DFT results

Q: What does HSE06 on r²SCAN+rVV10 geometries give for rocksalt-structured Zn0.67Mg0.33O with substitutional Ge (4.17% of cation sites) and charge-compensating cation vacancies (4.17% of cation sites) (zero pressure, one Zn28Mg16Ge2O48 SQS) (remark: the same calculation in r2SCAN+rVV10 missed its lab check)?
A: The relative energy with respect to the wurtzite phase is 53.2 meV per formula unit.

Q: What does GGA-PBEsol give for Zn-Ti co-doped h-BN-like Al0.75Sc0.25N (8.33% Zn, 8.33% Ti of cation sites), constrained to be planar (zero pressure, one Al28Sc12Ti4Zn4N48 SQS) (remark: not checked against measurements)?
A: The relative energy with respect to the wurtzite phase is 41.8 meV per formula unit.

Task: estimate the LDA result for B1-phase GaN with Mg occupying 12.5% and Ge occupying 12.5% of cation sites (zero pressure, one Ga36Mg6Ge6N48 SQS) (remark: the same calculation in r2SCAN+rVV10 missed its lab check).
Answer: relative energy with respect to the wurtzite phase 672.2 meV per formula unit

Q: What does GGA-PBEsol give for zinc-blende-type AlN alloyed with In and Y at cation fractions of 4.17% and 4.17%, respectively (zero pressure, one Al44In2Y2N48 SQS) (remark: not checked against measurements)?
A: The relative energy with respect to the wurtzite phase is 46.7 meV per formula unit.

Task: estimate the HSE06 on r²SCAN+rVV10 geometries result for sphalerite-type GaN with 18.8% Mg occupancy of the cation sites and a compensating vacancy fraction of 6.25% on the N sites (zero pressure, one Ga39Mg9N45 SQS) (remark: not checked against measurements).
Answer: relative energy with respect to the wurtzite phase 44.9 meV per formula unit

Task: estimate the r²SCAN+rVV10 result for Si/C co-doped AlN (2.08% Si on metal sites, 2.08% C on anion sites) constrained to the flat-layered hexagonal geometry (zero pressure, one Al47SiCN47 SQS) (remark: not checked against measurements).
Answer: relative energy with respect to the wurtzite phase 231.1 meV per formula unit

Task: estimate the r²SCAN result for rock salt GaN with Be on 4.17% of the cation sites and Zr on 4.17% of the cation sites (stress-free, one quasi-random Ga44Be2Zr2N48 cell) (remark: the same calculation in r2SCAN+rVV10 missed its lab check).
Answer: relative energy with respect to the wurtzite phase 855.7 meV per formula unit

Task: estimate the r²SCAN+rVV10 result for zinc-blende-type AlN alloyed with B and Gd at cation fractions of 12.5% and 12.5%, respectively (zero pressure, one Al36B6Gd6N48 SQS) (remark: not checked against measurements).
Answer: relative energy with respect to the wurtzite phase 42.7 meV per formula unit

Q: What does LDA give for zinc-blende-type Al0.75Sc0.25N alloyed with Mg and Hf at cation fractions of 8.33% and 8.33%, respectively (zero pressure, one Al28Sc12Hf4Mg4N48 SQS) (remark: not checked against measurements)?
A: The relative energy with respect to the wurtzite phase is 117.2 meV per formula unit.